Computed values

Compound & Space group & Functional & Electrons per atom (filled shells, Cu 3d) & Band centre from the valence band top (filled shells, Cu 3d) [eV] & Electrons per atom (filled shells, Nb 4d) & Band centre from the valence band top (filled shells, Nb 4d) [eV] & Electrons per atom (filled shells, O 2p) & Band centre from the valence band top (filled shells, O 2p) [eV] \\
\hline
Cu₃Nb₂O₈ & P1̄, No. 2 & r2SCAN+U & 9.2 & -3.30 & 2.6 & -3.71 & 5.0 & -2.73 \\